DFT results

We ran DFT (r2SCAN) on a substitutionally disordered alloy of Cu1.25P0.75O in Pn-3m, #224 (remark: The cell didn't keep the structure that is given, since its atoms moved up to 3.6 Å from their sites and it was strained by 7%, so its values are those of a distorted form) and found that its cell volume per atom is 14.4 Å³/atom.